PBEsol gives Ge substituting for As in LaAsO4 in I41/a (1 in 4) a net spin magnetic moment per cell of 1 Bohr magnetons and a maximum local spin moment of 0.143 Bohr magnetons.

r2SCAN predicts that the Ga₅PAs₂Sb₂ (100) surface in #119 (8.2 Å thick layer) has an E_vac − E_CBM of 4.05 eV.

SevenNet-l3i5 (machine-learned potential) gives LuBiO4 in C2/c a K0 of 114 GPa.

r2SCAN+SOC predicts that the WC-type RuB (112̄0) surface (7.1 Å thick layer) (remark: doubtful: it includes the strain energy of another functional's geometry) has an E_surf of 3.14 J/m².

PBEsol predicts that a (001)-oriented slab of RuInO₄ (with a thickness of about 8 Å, orientation given in the ordered crystal's own axes) (remark: not the ground state) has a net spin moment of 0.06 μB/atom.

HSE06 gives the Ga₃Al₂N₂As₃ (112̄0) surface in #160 (3.7 Å thick layer) (remark: doubtful: it includes the strain energy of another functional's geometry) an E_surf of 0.07 J/m².

optB88-vdW predicts that V substituting for Hf in Hf2CSn in R-3m (1 in 14) (remark: doubtful: it includes the strain energy of another functional's geometry) has a substitution energy E_sub of 1.23 eV.

HSE06 predicts that the Ir₅Rh₄ (001) surface in #71 (22.8 Å thick layer) has a mean density of states in a window of roughly ±0.2 eV centred on EF of 0.873 states/eV per atom.

r2SCAN predicts that Ta₃W₅ in #229 has an a-axis lattice constant of 6.419 Å.

r2SCAN predicts that Ir_Rh in SrRhPF in #129 (substituted fraction x = 1/8) has an a-axis lattice constant of 4.035 Å, a unit-cell edge length c of 8.606 Å, an average bond length at the dopant site (4 nearest neighbors) of 2.348 Å and a relative change in volume per atom of -0.148 %.

HSE12s gives Sb6TeO12 in R-3 a theoretical band gap Eg of 4.22 eV.

PBEsol+SOC predicts that the Mn₃Co₂ (001) surface in #15 (5.8 Å thick layer) (remark: doubtful) has a work function φ of 4.59 eV.

HISS predicts that Na₂AuCoO₄ in #38 (remark: not the ground state) has a theoretical widest gap in the density of states around EF of 3.891 eV, a theoretical occupied-unoccupied gap of 3.891 eV and a maximum local spin moment of 1.776 Bohr magnetons.

GAM gives Li substituting for Zn in MgSc4ZnO8 in R3m (1 in 4) (remark: doubtful: it includes the strain energy of another functional's geometry) a substitution energy E_sub of 1.24 eV.

HSE06 gives Ag₂Au₆Sn in #71 a theoretical band gap Eg of 0.00 eV.

r2SCAN+SOC gives Ta₃Ag in #223 a mean density of states in a window of roughly ±0.4 eV centred on EF of 1.099 states/eV per atom.

PBEsol predicts that BaCaRuAlO₆ in #216 (remark: not the ground state) has a ΔHf of -2.34 eV/atom.

PBEsol+DMFT predicts that FePt4PdP in P4/mmm (remark: not the ground state) has a maximum long-time d-shell magnetic moment in the paramagnetic phase of 3.090 Bohr magnetons and a largest instantaneous d-shell magnetic moment of 3.188 Bohr magnetons.

PET-MAD-S 1.6 (machine-learned potential) gives the Zr₂AuAg (100) surface in #139 (10.6 Å thick layer) an E_surf of 1.56 J/m².

SevenNet-0 (machine-learned potential) gives Sn substituting for Ga (site 1 of 2) in SrGa4O7 in C2/c (1 in 8) a substitution energy E_sub of 1.92 eV.

PBEsol predicts that the MnAuAg (110) surface in #107 (11.8 Å thick layer) has an electron spin polarization in an energy window around EF of -25.90 % and a maximum local spin moment of 4.098 Bohr magnetons.

SevenNet-l3i5+D3(BJ) (machine-learned potential) gives a two-dimensional (2D) nanosheet of MgCd₂Cl₆ in #12 (layer count 3) a cleaving energy of 0.20 J/m².

r2SCAN gives neutral Sn_Cu (site 2 of 6) in NiCu₁₁Sn₄ in #25 (32-atom host supercell) a mean density of states in a window of roughly ±0.4 eV centred on EF of 0.258 states/eV per atom.

PBEsol predicts that the V₅Mo₃ (110) surface in #123 (6.4 Å thick layer) (remark: doubtful) has a mean density of states in a window of roughly ±0.2 eV centred on EF of 1.122 states/eV per atom.

TASK gives Cu_Al in B8 AlAs (x_Cu = 16.7%) a mean density of states in a window of roughly ±0.4 eV centred on EF of 0.304 states/eV per atom.

PBEsol gives ordered Zr₀.₇₅Ti₀.₂₅Pd₃ in #164 a K0 of 199 GPa.

SevenNet-0 (machine-learned potential) predicts that Ba5SrO6 in C2/m has a volume per atom of 21.3 Å^3/atom.

BEEF-vdW gives CoPd2Ge5Sb3 in P1 (remark: doubtful: it includes the strain energy of another functional's geometry) a ΔHf of 0.01 eV/atom.

HSE06+D3(BJ) predicts that neutral V_Zr in Zr₂TaNbTe₈ in #164 (36-atom host supercell, chemical potentials taken from the elemental phases) (remark: doubtful: it includes the strain energy of another functional's geometry) has a ΔEf of 5.54 eV.

r2SCAN predicts that the HfNb₂Mo₈ (001) surface in #12 (6.9 Å thick layer) has a mean density of states in a window of roughly ±0.2 eV centred on EF of 0.917 states/eV per atom.

PET-OMAD-S (machine-learned potential) gives Sc₃Sn₅ in #189 a ΔHf of -0.47 eV/atom.

r2SCAN+SOC gives the La₂Cu₃Al (101̄0) surface in #194 (14.4 Å thick layer) (remark: doubtful: it includes the strain energy of another functional's geometry) an E_surf of 0.98 J/m².